First-principles data

dielectric-dependent PBE0 gives the amorphous Sc$_{0.7}$Sn$_{0.3}$O$_{1.41}$N$_{0.16}$/4H-SiC interface (remark: a learned potential made the glass) a calculated electronic band gap of the insulating layer of 3.855 eV.
r2SCAN with HSE06 band edges predicts that Ni$_{2}$Ge in contact with O-terminated diamond(100) (remark: this method failed its lab check) has a φ$_{Bn}$ of 3.00 eV and a φ$_{Bp}$ of 2.29 eV.
r²SCAN gives PdSn on InGaAs2(001) an interfacial energy σ of 0.80 J m-2.
r2SCAN+rVV10 with HSE06 band edges predicts that Ag(111) on a ZrO$_{2}$(111) (baddeleyite type) substrate has a φ$_{Bn}$ of 1.35 eV.
HSE06 predicts that NiSi$_{2}$(111)/Si(111) interface (type B) with interstitial H (1.95×10¹⁴ per cm²) (remark: another sort of site lies lower; an idealized interface; the same calculation in r2SCAN failed its lab check) has an energy change on moving the impurity from bulk silicon to the interface of -1.38 eV, a segregation energy from bulk NiSi$_{2}$ of -1.44 eV, a relative solute energy in bulk NiSi$_{2}$ (solute in bulk Si taken as zero) of 0.06 eV and an n-SBH shift relative to the undoped interface of -0.19 eV.
r2SCAN+rVV10 with HSE06 band edges gives I-42d CuGaSe2(110) on I-42d CuInS2(110) (remark: this method missed its lab check) a ΔE$_{c}$ (CuGaSe$_{2}$ relative to CuInS$_{2}$) of 0.42 eV.
r2SCAN+rVV10 predicts that BaWO$_{4}$(101) grown on BaZnO$_{2}$(10-10) has a work per unit area to separate the interface into two free surfaces of 0.97 J m-2, a shortest distance across the interface of 2.04 angstrom and an interface dipole potential of -1.65 eV.
r2SCAN+rVV10 gives tetragonal MoO$_{2}$(100) grown on monoclinic ZrO$_{2}$(110) a shortest distance across the interface of 1.79 angstrom and an interface dipole potential of 1.84 eV.
r2SCAN+rVV10 with HSE06 band edges gives the RbTmO2(0001) (R-3m)/BaNiO3(10-10) (P6_3/mmc) heterointerface (remark: 4f levels left out) a ΔE$_{v}$ (RbTmO$_{2}$ relative to BaNiO$_{3}$) of 1.88 eV and a ΔE$_{c}$ (RbTmO$_{2}$ relative to BaNiO$_{3}$) of 3.80 eV.
r2SCAN+rVV10 with HSE06 band edges gives Rb$_{2}$PtC$_{2}$(10-10) on a HfSe$_{3}$(001) substrate a ΔE$_{v}$ (Rb$_{2}$PtC$_{2}$ relative to HfSe$_{3}$) of 1.14 eV and a ΔE$_{c}$ (Rb$_{2}$PtC$_{2}$ relative to HfSe$_{3}$) of 1.80 eV.
r²SCAN predicts that PtSi in contact with c-BN(110) has an interfacial energy σ of 3.10 J m-2.
HSE06 predicts that I-42d ZnGeAs2(101) on I-42d ZnSiAs2(101), fit 2 (remark: not checked against measurements) has a ΔE$_{v}$ (ZnGeAs$_{2}$ relative to ZnSiAs$_{2}$) of 0.24 eV and a ΔE$_{c}$ (ZnGeAs$_{2}$ relative to ZnSiAs$_{2}$) of -0.41 eV.
r²SCAN gives crystalline ScZr on amorphous HfO2 (remark: a learned potential made the glass) a vacuum work function of the separated metal slab of 3.669 eV and a work of adhesion W$_{ad}$ for rigid separation of 3.987 J m-2.
r2SCAN+rVV10 gives AlN(11-20) grown on AlP(110) a work per unit area to separate the interface into two free surfaces of 1.43 J m-2, a shortest distance across the interface of 1.85 angstrom and an interface dipole potential of -1.02 eV.
r2SCAN+rVV10 with HSE06 band edges predicts that hexagonal CdS(0001)A on a SrCaGe(001) substrate has a ΔE$_{v}$ (CdS relative to SrCaGe) of -2.27 eV and a ΔE$_{c}$ (CdS relative to SrCaGe) of -0.94 eV.
r²SCAN predicts that a crystalline MoZrN$_{2}$/amorphous HfSiO$_{4}$ stack, with 2 interfacial O atoms per nm² (remark: a learned potential made the glass; this method failed its lab check) has an effective work function of 4.634 eV.
r2SCAN+rVV10 gives Pnma CaZrO3(010) on Pbca PdS2(001) a work per unit area to separate the interface into two free surfaces of 0.75 J m-2, a shortest distance across the interface of 2.86 angstrom and an interface dipole potential of 0.13 eV.
HSE06 with spin–orbit coupling gives Al0.4375Ga0.5625P/Al0.0625Ga0.9375P on GaP(001) a ΔE$_{c}$ (Al$_{0.0625}$Ga$_{0.9375}$P relative to Al$_{0.4375}$Ga$_{0.5625}$P) of 0.227 eV, a ΔE$_{v}$ (Al$_{0.4375}$Ga$_{0.5625}$P relative to Al$_{0.0625}$Ga$_{0.9375}$P) of -0.218 eV, a calculated E$_{g}$(Al$_{0.4375}$Ga$_{0.5625}$P) of 2.216 eV and a calculated E$_{g}$(Al$_{0.0625}$Ga$_{0.9375}$P) of 2.225 eV.
r2SCAN+rVV10 predicts that 1L-Mo$_{0.5}$W$_{0.5}$Se$_{2}$/1L-PtS$_{2}$ has a binding energy per unit area of 16.23 meV/Å², an interlayer distance of 3.456 angstrom and an interface dipole energy of -0.103 eV.
HSE06 with spin–orbit coupling gives InAs$_{0.4375}$P$_{0.5625}$/In$_{0.6875}$Ga$_{0.3125}$As (substrate: InP(001)) a ΔE$_{c}$ (In$_{0.6875}$Ga$_{0.3125}$As relative to InAs$_{0.4375}$P$_{0.5625}$) of -0.207 eV, a ΔE$_{v}$ (InAs$_{0.4375}$P$_{0.5625}$ relative to In$_{0.6875}$Ga$_{0.3125}$As) of -0.212 eV, a calculated E$_{g}$(InAs$_{0.4375}$P$_{0.5625}$) of 0.896 eV and a calculated E$_{g}$(In$_{0.6875}$Ga$_{0.3125}$As) of 0.477 eV.
r2SCAN+rVV10 predicts that MnSb(10-10) grown on Hf$_{5}$Ge$_{3}$(10-10) has a work per unit area to separate the interface into two free surfaces of 2.49 J m-2, a shortest distance across the interface of 2.76 angstrom and a work function of MnSb minus that of Hf$_{5}$Ge$_{3}$ of 1.04 eV.
r2SCAN+rVV10 predicts that ZnTe(110) on an InGaAs$_{2}$(112) [zincblende (110)] substrate, coincidence cell 2 (remark: not checked against measurements) has a ΔE$_{v}$ (ZnTe relative to InGaAs$_{2}$) of -0.12 eV and a ΔE$_{c}$ (ZnTe relative to InGaAs$_{2}$) of 1.23 eV.
r2SCAN with HSE06 band edges gives Ti$_{3}$Rh$_{5}$ in contact with 6H-SiC(000-1) (remark: this method failed its lab check) a φ$_{Bn}$ of 1.32 eV and a φ$_{Bp}$ of 1.59 eV.
r2SCAN with HSE06's opening predicts that the amorphous SiO$_{2}$/largely crystalline HfO$_{2}$ stack with an Al–Y oxide layer, 75% Al and 25% Y (remark: a learned potential made the glass) has a calculated slab band gap of 4.992 eV.